{"compound": "Ba2SiSe4", "space_group": "#40", "method": "r2SCAN+rVV10 shifted to the HSE06 gap", "energy at which direct absorption first reaches 1 per micrometre [eV]": 3.80, "calculated optical absorption onset relative to Eg [eV]": 0.31, "energy at which direct absorption first reaches 10 per micrometre [eV]": 3.94, "direct absorption coefficient at 589 nm [per μm]": 0.00, "ideal solar cell efficiency for a 0.5 μm thick absorber with direct absorption only [%]": 0.3}
{"compound": "RaFe2Se4", "space_group": "I4/m", "method": "r2SCAN+rVV10", "electron band mass [m_e]": 2.50}